Calculated properties

When KAgOsCl<sub>6</sub> (P312, #149) is calculated with r2SCAN+rVV10 (remark: doubtful: the cell's symmetry or starting geometry may have kept it from a lower structure), the computed width of the largest electronic gap close to E<sub>F</sub> is 1.796 eV and the computed E<sub>LUMO</sub> − E<sub>HOMO</sub> is 0.000 eV.

We ran optB86b-vdW on the (100) YGe surface (Pnma, #62) (7.9-Å-thick slab) (remark: doubtful: it includes the strain energy of another functional's geometry) and found that its surface energy is 1.73 J m-2.

We ran PBEsol on Sn<sub>6</sub>Ge<sub>2</sub>TeSe<sub>7</sub> (I4/mmm, #139) (remark: doubtful: the cell and its end members may not have kept one structure) and found that its mixing enthalpy with respect to P4/mmm Sn<sub>3</sub>GeTe<sub>4</sub> and P4/mmm Sn<sub>3</sub>GeSe<sub>4</sub> is -1.464 meV per atom.

We ran PET-OMAD-S (machine-learned potential) on the (010) ordered SnS<sub>0.5</sub>Te<sub>0.5</sub> surface (Pmc2<sub>1</sub>, #26) (13.8-Å-thick slab) (remark: doubtful: the cells may differ in a second way, such as a distortion that only some of them made, so their differences needn't come from the stated change) and found that its surface energy is 0.30 J m-2.

We ran r²SCAN on NbRhAl2 (Cmmm) and found that its mean atomic volume is 14.9 A^3/atom.

We ran SevenNet-l3i5 (machine-learned potential) on the (010) surface of Pb3CdSeTe3 (Cm) (11.0 Å film) and found that its surface energy is 0.26 J m-2.

We ran SevenNet-0 (machine-learned potential) on a neutral Si-on-Mn antisite in LaMn<sub>2</sub>BSi<sub>2</sub> (P4/mmm, #123) (relative to the pure elements, supercell of 24 atoms) and found that its formation enthalpy is 0.47 eV.

When the (010) MgZn<sub>2</sub>Se<sub>2</sub>Te surface (Cm, #8) (4.2-Å-thick slab) is calculated with PBEsol, the EA is 3.22 eV.

We ran MACE-MPA-0 (machine-learned potential) on the (001) Rb<sub>2</sub>K<sub>2</sub>OBr<sub>2</sub> surface (I4/mmm, #139) (8.6-Å-thick slab) and found that its surface energy is 0.11 J m-2.

We ran HSE06 on a vanadium-for-Si substitution in Li<sub>2</sub>CdSiS<sub>4</sub> (I-4, #82) (1 out of 4) and found that its computed E<sub>LUMO</sub> − E<sub>HOMO</sub> is 1.920 eV, its total magnetic moment per cell is 1 Bohr magnetons and its largest on-site spin moment is 0.975 Bohr magnetons.

When the (001) TiTa<sub>2</sub>Nb<sub>6</sub> surface (C2/m, #12) (20.1-Å-thick slab) is calculated with r²SCAN, the average nearest-neighbor distance is 2.756 Å, the film thickness measured between the outermost atomic centers is 19.00 Å and the min. internuclear distance is 2.584 Å.

We ran r²SCAN on a neutral Rb-on-Au antisite in RbKAuP (Ama2, #40) (relative to the pure elements, supercell of 32 atoms) and found that its formation enthalpy is 2.16 eV.

When BaSbP<sub>2</sub> (C2/m, #12) is calculated with MACE-MPA-0 (machine-learned potential), the elastic Debye temperature θ<sub>D</sub> is 198.5 K.

We ran PET-MAD-S 1.6 (machine-learned potential) on PbSnPo<sub>2</sub> (R-3m, #166) and found that its bulk modulus K is 39 GPa.

When the (001) PdIn surface (P2<sub>1</sub>3, #198) (7.8-Å-thick slab) is calculated with PBEsol, the surface energy is 1.05 J m-2.

When an In-for-Ge substitution in K<sub>2</sub>MnGeF<sub>6</sub> (R-3, #148) (1 out of 4) is calculated with HSE06, the computed width of the largest electronic gap close to E<sub>F</sub> is 1.556 eV, the computed E<sub>LUMO</sub> − E<sub>HOMO</sub> is 1.500 eV, the total magnetic moment per cell is 19 Bohr magnetons and the largest on-site spin moment is 4.623 Bohr magnetons.

We ran PBEsol on a neutral Fe-on-Pd antisite (next to 12 Pd) in FePd7 (Fm-3m) (32-atom cell, Fe-rich) and found that its formation enthalpy is -0.67 eV.

When a Ge-for-Ga substitution (site 3 of 3) in Ga<sub>3</sub>Al<sub>3</sub>P<sub>4</sub>As<sub>2</sub> (Cm, #8) (1 out of 9) is calculated with r²SCAN, the cell length a is 14.53 Å, the b is 3.901 Å, the c lattice constant is 9.351 Å, the mean distance between the dopant and its 4 nearest neighbours is 2.450 Å and the volume change per atom is 0.392 %.

When the (110) Ca<sub>8</sub>RhAg<sub>2</sub> surface (C2/m, #12) (10.0-Å-thick slab) is calculated with PBEsol, the surface energy is 0.53 J m-2.

We ran LDA on the (010) WMoGe<sub>2</sub>Si<sub>2</sub> surface (Amm2, #38) (9.2-Å-thick slab) (remark: doubtful) and found that its electronic density of states near the Fermi level (within about 0.2 eV) is 0.489 states/eV per atom.

When Cd4Sn2SeS7 (Pm) is calculated with PET-MAD-S 1.6 (machine-learned potential), the polycrystalline transverse sound velocity is 1.732 km s⁻¹ and the elastic Debye temperature θ<sub>D</sub> is 192.0 K.

We ran r²SCAN on Co<sub>2</sub>ZnGe (P4/mmm, #123) (remark: doubtful: the cells may be in different spin or electronic states, so their differences needn't come from the stated change) and found that its electronic density of states near the Fermi level (within about 0.4 eV) is 0.573 states/eV per atom.

We ran EAM (force field) on the (100) Pt<sub>5</sub>Ag surface (Cmmm, #65) (7.9-Å-thick slab) and found that its surface energy is 2.02 J m-2.

We ran GAM on VWPd (P4/nmm, #129) and found that its mean atomic volume is 15.0 A^3/atom.